Computed values

We ran r2SCAN on NaLaRuH6 in F-43m and found that its modulus of elasticity in shear is 36 GPa and its Young's modulus is 91 GPa. When intermetallic Rh2ZrGa in I4/mmm, no. 139 is calculated with r2SCAN, the modulus of elasticity in shear is 76 GPa and the Young's modulus is 202 GPa. We ran r²SCAN+rVV10 on Gd(C6H4O3N)(SO4)·2H2O in P-1 and found that its modulus of elasticity in shear is 11 GPa and its Young's modulus is 29 GPa. When intermetallic Fe3Al8 in C2/c, no. 15 is calculated with r2SCAN, the modulus of elasticity in shear is 93 GPa and the Young's modulus is 220 GPa. We ran r2SCAN on intermetallic Th2Ni2Pd in P4/mbm, no. 127 and found that its modulus of elasticity in shear is 30 GPa and its Young's modulus is 83 GPa. When the iron cobalt germanide Fe2Co2Ge in R-3m, no. 166 is calculated with r2SCAN, the modulus of elasticity in shear is 103 GPa and the Young's modulus is 263 GPa. When InSiS3 in I4/m is calculated with r²SCAN+rVV10, the modulus of elasticity in shear is 12 GPa and the Young's modulus is 29 GPa. When monoclinic NaNiO2 is calculated with r²SCAN+U, the modulus of elasticity in shear is 80.6 GPa and the Young's modulus is 199 GPa. We ran r2SCAN on La3Ni13B2 in P6/mmm and found that its modulus of elasticity in shear is 68 GPa and its Young's modulus is 178 GPa. We ran r2SCAN on SrCeH5 in Cc and found that its modulus of elasticity in shear is 36 GPa and its Young's modulus is 88 GPa. When ordered Mg0.5Cd0.5Se0.5S0.5 in P3m1, no. 156 is calculated with r²SCAN+rVV10, the modulus of elasticity in shear is 17 GPa and the Young's modulus is 45 GPa. When the zirconium aluminum germanide ZrAl2Ge in I4/mmm, no. 139 is calculated with r2SCAN, the modulus of elasticity in shear is 72 GPa and the Young's modulus is 178 GPa.